Calculated properties

## α-cristobalite SiO2(101) with 4.9 single silanols per nm², reaction O-TaCl4* + AlEt3 → O-TaEtCl3* + AlEt2Cl (ligand swap with a co-reactant; following O-H* + TaCl5 → O-TaCl4* + HCl; the grafted Ta is bonded to one O and one OH of the surface), 1.63 nm² cell
r²SCAN+rVV10 results
remark: not checked against measurements; a lower path may exist
activation barrier (from the adsorbed state): 0.42 eV
transition-state energy (relative to the separated reactants): -0.92 eV
reverse barrier (from the adsorbed products): 0.84 eV
overall barrier (largest rise from any state to a later one, desorption included): 1.46 eV